Calculated properties

Compound	Symmetry	System	Theory	Result
In<sub>5</sub>AlAs<sub>4</sub>Sb<sub>2</sub>	Pmm2	+3.6% shear strain between [010] and [100]	r2SCAN meta-GGA	mean nearest-neighbour distance 2.631 Å; distance from aluminum to the closest atom in its first coordination shell 2.536 Å; longest Al bond length in the first coordination shell 2.651 Å
Mg2TeCl2	P-3m1	-	rev-vdW-DF2	harmonic average of the effective mass of holes over crystal directions 0.364 m_0; isotropic shear modulus μ (Hill approximation) 16.73 GPa; isotropic Young's modulus in the Voigt–Reuss–Hill (VRH) scheme 41.76 GPa; elastic stiffness c11 75.46 GPa; elastic stiffness c12 21.05 GPa